First-principles data

1. In8Mg4Ba (C2/m, no. 12), neutral hydrogen in an interstitial position, 26-atom cell, from the pure elements: r2SCAN+SOC (remark: doubtful: it includes the strain energy of another functional's geometry) formation energy 0.3 eV
2. ZrHfAg2Sc2S8 (C2/m, no. 12): MGGAC calculated band gap 1.1 eV